Calculations on the fluorine interstitial in zinc-blende Si0.5Ge0.5 [F-43m, No. 216] (an ordered alloy, charge 0, spin 1/2, about Cs symmetry, nucleus: F with 1 Si at 1.64 Å, part of the defect, 2.2 Å from the atom with the most spin) with PBEsol on HSE06 geometries (remark: this charge is never the stable one; in a test radical the isotropic part was over 25% off the all-electron value) yield an isotropic ¹⁹F hyperfine coupling a of 305 MHz and an axial ¹⁹F hyperfine coupling b (A∥ = a + 2b) of 13.9 MHz. Calculations on Si on Ga's site next to interstitial F in InGaZnO4 [P2/m] (Ga and Zn ordered in rows, charge +1, spin 1/2, about C1 symmetry, nucleus: F with 1 Ga at 1.84 Å and 1 Zn at 1.95 Å, part of the defect, 2.29 Å from the atom with the most spin) with PBEsol on HSE06 geometries (remark: a lower, rearranged state exists; in a test radical the isotropic part was over 25% off the all-electron value) yield an isotropic ¹⁹F hyperfine coupling a of 93.5 MHz and an axial ¹⁹F hyperfine coupling b (A∥ = a + 2b) of 86.3 MHz. Calculations on Al on Hf's site next to interstitial F in monoclinic HfO2 [P21/c] (charge -1, spin 1/2, about C1 symmetry, nucleus: F with 3 Hf at 2.12 to 2.66 Å and 3 O at 2.36 to 2.42 Å, part of the defect, 2.36 Å from the atom with the most spin) with DD-PBE0 on HSE06 geometries (remark: this charge is never the stable one) yield an isotropic ¹⁹F hyperfine coupling a of -7.78 MHz, an axial ¹⁹F hyperfine coupling b (A∥ = a + 2b) of 3.05 MHz and a net spin on the atom (in its Voronoi cell) of 0.000 electrons. Calculations on a defect pair of the fluorine interstitial and the hydrogen interstitial in α-quartz silica [P3_221, No. 154] (charge +1, spin 1/2, about C1 symmetry, nucleus: F with 1 Si at 1.63 Å, part of the defect, 2.08 Å from the atom with the most spin) with HSE06 (remark: HSE06, which gave the structure, may spread the hole too far; in a test radical the isotropic part was over 25% off the all-electron value) yield an isotropic ¹⁹F hyperfine coupling a of 209 MHz and an axial ¹⁹F hyperfine coupling b (A∥ = a + 2b) of 279 MHz. Calculations on F on C's site in C [Fd-3m] (charge -2, spin 1/2, about Cs symmetry, nucleus: F with 1 C at 1.31 Å, part of the defect, 1.97 Å from the atom with the most spin) with DD-PBE0 on HSE06 geometries yield an isotropic ¹⁹F hyperfine coupling a of 66.1 MHz, an axial ¹⁹F hyperfine coupling b (A∥ = a + 2b) of 113 MHz and a net spin on the atom (in its Voronoi cell) of 0.068 electrons. With PBEsol on HSE06 geometries, we obtain for a defect pair of fluorine substituting for carbon and a silicon vacancy in 4H-silicon carbide (4H polytype, charge 0, spin 1/2, on the hexagonal site of C and the quasi-cubic site of Si, about C1 symmetry, nucleus: F with 2 Si at 1.89 to 1.94 Å, part of the defect, 3.48 Å from the atom with the most spin) (remark: in a test radical the isotropic part was over 25% off the all-electron value) an isotropic ¹⁹F hyperfine coupling a of -5.39 MHz and an axial ¹⁹F hyperfine coupling b (A∥ = a + 2b) of 0.99 MHz. Calculations on a defect pair of fluorine substituting for oxygen and an aluminum vacancy in alpha-aluminum oxide (charge -1, spin 1/2, about C1 symmetry, nucleus: F with 3 Al at 1.84 to 2.05 Å, part of the defect, 3.1 Å from the atom with the most spin) with r2SCAN on HSE06 geometries (remark: in a test radical the isotropic part was over 25% off the all-electron value) yield an isotropic ¹⁹F hyperfine coupling a of -3.54 MHz and an axial ¹⁹F hyperfine coupling b (A∥ = a + 2b) of 2.69 MHz. With PBEsol on HSE06 geometries, we obtain for a defect pair of fluorine substituting for oxygen and magnesium substituting for indium in bixbyite indium(III) oxide [Ia-3, No. 206] (charge +1, spin 1/2, on the In site with 6 O at a mean 2.18 Å, about C1 symmetry, nucleus: F with 1 Mg at 2.14 Å and 3 In at 2.23 to 2.42 Å, part of the defect, 3.02 Å from the atom with the most spin) (remark: in a test radical the isotropic part was over 25% off the all-electron value) an isotropic ¹⁹F hyperfine coupling a of -5.29 MHz and an axial ¹⁹F hyperfine coupling b (A∥ = a + 2b) of 3.12 MHz. With HSE06, we obtain for a defect pair of fluorine substituting for oxygen and nitrogen substituting for oxygen in beta-gallium(III) oxide [C2/m, No. 12] (charge +1, spin 1/2, on the O site with 3 Ga at a mean 1.91 Å and the O site with 3 Ga at a mean 1.87 Å, about C1 symmetry, nucleus: F with 2 Ga at 1.92 to 2.17 Å, part of the defect, 2.89 Å from the atom with the most spin) (remark: in a test radical the isotropic part was over 25% off the all-electron value) an isotropic ¹⁹F hyperfine coupling a of -3.50 MHz and an axial ¹⁹F hyperfine coupling b (A∥ = a + 2b) of 6.25 MHz. Calculations on a defect pair of platinum on a lattice site and the fluorine interstitial in diamond cubic silicon [Fd-3m, No. 227] (charge 0, spin 1/2, about Cs symmetry, nucleus: F with 2 Si at 1.72 to 1.85 Å, part of the defect, 3.04 Å from the atom with the most spin) with PBEsol on HSE06 geometries (remark: not a gapped ground state in this method; sensitive to the k-mesh; rough, as it's sensitive to the k-mesh; in a test radical the isotropic part was over 25% off the all-electron value) yield an isotropic ¹⁹F hyperfine coupling a of 32.7 MHz and an axial ¹⁹F hyperfine coupling b (A∥ = a + 2b) of 0.40 MHz.